First-principles data

When SnMgGe$_2$N$_4$ in Cm, No. 8 (at 5 GPa) is calculated with PET-MAD-S 1.6 (machine-learned potential), the volume is 12.8 A^3/atom.
We ran PBEsol on ordered Cd$_{0.5}$Zn$_{0.5}$S$_{0.5}$Se$_{0.5}$ in P3m1, No. 156 (+1% biaxial strain in the (0001) plane, other dimensions held) and found that its total energy per atom referenced to zero strain is 2.018 meV/atom and its ⟨σ$_∥$⟩ (tension positive) is 1.327 GPa.